DFT results

compound	space group	functional	remark	ΔE_mix vs. F-43m AlP and F-43m InP [meV atom⁻¹]
AlInP2	P-4m2	WC	doubtful: it includes the strain energy of another functional's geometry	9.988
AlIn3P4	P-43m	WC	doubtful: it includes the strain energy of another functional's geometry	6.798